Calculated properties

Sn2OF2 (C2/m), start: r²SCAN / G0W0 from r²SCAN / minimum direct gap from r²SCAN-based G₀W₀ 4.50 eV / Eg,dir − Eg (G0W0 on r2SCAN) 0.12 eV